Simulation summary

ScMg3 in Fm-3m / DFT-PBEsol / ωln 17.8 meV / λ⟨ω²⟩ 99 meV²
Ba2SrSi6 in P-3m1 / DFT-PBEsol / ωln 20.4 meV / clean-limit London penetration depth 60 nm / superconducting coherence length in the clean limit 4734 nm / λ⟨ω²⟩ 252 meV²
TiSiPo in P4/nmm / DFT-PBEsol / ωln 20.5 meV / λ⟨ω²⟩ 178 meV²
Rh2HgBi3 in Fmm2 / DFT-PBEsol / ωln 9.5 meV / clean-limit London penetration depth 60 nm / superconducting coherence length in the clean limit 1216 nm / λ⟨ω²⟩ 56 meV²